Calculated properties

compound	symmetry	case	functional	theoretical smallest direct gap [eV]
trigonal lead cadmium tin telluride PbCdSnTe3(11-20) slab	#156	4.4 Å film	GGA-PBEsol	1.002
rhombohedral B2CSe	#160	free-standing 2D crystal, 2 layers	rev-vdW-DF2	2.642
rhombohedral MoSeTe	#160	free-standing 2D crystal, 2 layers	r2SCAN+D3(BJ)	0.782
rhombohedral Hg2AsI(11-20) slab	#160	6.7 Å film	LDA	1.428